1. Al₃Si [C2/m, no. 12], spin polarisation off: DFT (r2SCAN) mean atomic volume 17.5 Å³ per atom
2. MnRhSi [P-62m]: DFT (r2SCAN) magnetization M 1.33 Bohr magnetons per atom
3. TlSnO₃ [R3̄, no. 148]: r2SCAN+rVV10 mean atomic volume 14.7 Å³ per atom
4. antiperovskite Mn₃GaC: DFT (PBEsol) enthalpy of formation -0.13 eV atom⁻¹
5. Mg₂CoO₄ [Fd3̄m, no. 227]: DFT (r2SCAN) mean atomic volume 10.3 Å³ per atom
6. Nd₂Cu₂O₅ [Pbam, no. 55]: DFT (r2SCAN) (remark: 4f moments left out) magnetization M 0.00 Bohr magnetons per atom
7. Cs₅GeO₃(NH)(NH₂) [C2/m, no. 12], gap: HSE06, wavelength: 589, thickness: 500: r2SCAN with independent particles and HSE06's gap, where absorption reaches 1 per μm (remark: 0.83 eV above the gap) absorption onset (α = 1 μm⁻¹) 3.85 eV
8. Ba₂GaSe₃ [C2/m, no. 12]: DFT (r2SCAN) ρ_calc 4.48 g cm⁻³, energy relative to competing phases 32 meV atom⁻¹, atomization energy per atom 4.21 eV atom⁻¹
9. LaNdMn₄GeSi₃ [Amm2, no. 38]: DFT (r2SCAN) rigidity modulus 65 GPa, E-modulus 157 GPa
10. Cs₂SrSnI₆ [Pmn2₁, no. 31]: DFT (r2SCAN) enthalpy of formation -1.49 eV atom⁻¹
11. Co₅SiB₂(3 1 0) [I4/mcm, no. 140]: DFT (r2SCAN) surface formation energy 2.59 J m-2
12. NaAl5P4Te2 [I-4m2]: DFT (r2SCAN) magnetization M 0.00 Bohr magnetons per atom